Cd4HgS2Se3 [R3m]; PET-MAD-S 1.6+D3(BJ) (machine-learned potential); shear modulus (Hill average): 13.94 GPa; Young's modulus (Hill average): 38.53 GPa; elastic constant C11: 77.60 GPa; elastic constant C12: 44.63 GPa; elastic constant C13: 40.45 GPa; elastic constant C33: 84.02 GPa
Y₃Se₂(101̄1) slab [R3̄c], 11.3 Å thick layer; DFT-PBEsol; surface energy: 0.93 J/m2
RbCd₄P₂As [R3̄m], neutral interstitial H (Hᵢ), 32-atom cell, μi = μi(pure element); PET-OMat-S (machine-learned potential); formation energy: 0.56 eV
SrInAlGe2 [P3m1], Ga substituting for Al, 1 in 9; DFT-PBEsol; substitution energy: 0.14 eV